DFT results

[DFT (r2SCAN)] In-Zn-O in the amorphous phase (In:Zn at. ratio 2:1), In atom (bonded to 4 O and 1 H; to 5 O without the defect; 1.92 Å from the defect) at an O vacancy holding one H (charge -1; as H on metal; the missing O was bonded to 2 In and 2 Zn; nearest metals Zn at 1.8 Å, In at 1.8 Å, Zn at 2.3 Å, In at 2.3 Å and Zn at 3.3 Å) (remark: not checked against measurements; a learned potential made the glass; the structure isn't a minimum in HSE06; it may ionize in a larger cell; metals trap two of the electrons, and in HSE06 such forms are almost never as stable as charge +1; without the cell's charged background, about 0.2 eV higher per unit of positive charge; with the core hole its sign may differ): initial-state In 1s core-level binding energy shift relative to the In average in the defect-free film = 0.13 eV, defect-induced initial-state shift in the In 1s binding energy of the same atom = 0.27 eV
[DFT (r2SCAN)] In-Zn-O in the amorphous phase (In:Zn at. ratio 5:1), In atom (bonded to 5 O; 2.52 Å from the defect) at an O vacancy holding two H (charge +2; as one H on metal and a hydroxyl; the missing O was bonded to 2 In and 1 Zn; nearest metals Zn at 1.8 Å, In at 2.2 Å, In at 2.5 Å, In at 3.4 Å and In at 3.4 Å) (remark: not checked against measurements; a learned potential made the glass; without the cell's charged background, about 0.2 eV higher per unit of positive charge; with the core hole its sign may differ): initial-state In 1s core-level binding energy shift relative to the In average in the defect-free film = 0.33 eV, defect-induced initial-state shift in the In 1s binding energy of the same atom = 0.02 eV
[DFT (r2SCAN)] In-Ga-O in the amorphous phase (In:Ga at. ratio 1:2), In atom (bonded to 6 O; 2.70 Å from the defect) at an O vacancy holding one H (charge -1; as H on metal; the missing O was bonded to 1 In and 2 Ga; nearest metals Ga at 1.5 Å, In at 1.6 Å, Ga at 2.3 Å, Ga at 3.3 Å and In at 3.4 Å) (remark: not checked against measurements; a learned potential made the glass; metals trap two of the electrons, and in HSE06 such forms are almost never as stable as charge +1; without the cell's charged background, about 0.2 eV higher per unit of positive charge; with the core hole its sign may differ): initial-state In 1s core-level binding energy shift relative to the In average in the defect-free film = 0.00 eV, defect-induced initial-state shift in the In 1s binding energy of the same atom = 0.04 eV
[DFT (r2SCAN)] amorphous In-Ga-Zn oxide (In:Ga:Zn = 2:3:1), In atom (bonded to 6 O; 3.71 Å from the defect) at interstitial H (charge -1; as H on metal; nearest metals Ga at 1.7 Å, In at 1.9 Å, Ga at 2.8 Å, Ga at 3.0 Å and Ga at 3.0 Å) (remark: not checked against measurements; a learned potential made the glass; usually not the lowest form at this charge; without the cell's charged background, about 0.2 eV higher per unit of positive charge; with the core hole its sign may differ): initial-state In 1s core-level binding energy shift relative to the In average in the defect-free film = 0.42 eV, defect-induced initial-state shift in the In 1s binding energy of the same atom = -0.24 eV
[DFT (r2SCAN)] In-Ga-O in the amorphous phase (In:Ga at. ratio 2:1), In atom (bonded to 5 O; to 6 O without the defect; 2.37 Å from the defect) at an O vacancy (charge +2; the missing O was bonded to 4 In; nearest metals In at 2.2 Å, In at 2.4 Å, In at 2.6 Å, In at 2.7 Å and In at 3.5 Å) (remark: not checked against measurements; a learned potential made the glass; without the cell's charged background, about 0.2 eV higher per unit of positive charge; with the core hole its sign may differ): initial-state In 1s core-level binding energy shift relative to the In average in the defect-free film = 0.91 eV, defect-induced initial-state shift in the In 1s binding energy of the same atom = 0.29 eV